## C7H3Li2NO4 (C2/c)
r²SCAN+rVV10 shifted to the HSE06 gap results
long-wavelength refractive index: 1.70
ε_inf: 2.89
n(589 nm): 1.73
long-wavelength Δn: 0.330
birefringence (λ = 589 nm): 0.362
constringence: 29

## ordered Mg0.5Zn0.5S (Pmc21)
r²SCAN shifted to the HSE06 gap results
long-wavelength refractive index: 2.12
ε_inf: 4.48
n(589 nm): 2.19
long-wavelength Δn: 0.014
birefringence (λ = 589 nm): 0.017
constringence: 22

## PbBiCu4FeS6 (Pmc21)
r²SCAN shifted to the HSE06 gap results
long-wavelength refractive index: 3.32
ε_inf: 11.0
n(589 nm): 3.94
long-wavelength Δn: 0.128
birefringence (λ = 589 nm): 0.258
direct absorption edge (α = 1 μm⁻¹): 1.54 eV

## Ca3SeS2 (Immm)
r²SCAN shifted to the HSE06 gap results
long-wavelength refractive index: 2.17
ε_inf: 4.70
n(589 nm): 2.26
long-wavelength Δn: 0.002
birefringence (λ = 589 nm): 0.002
constringence: 18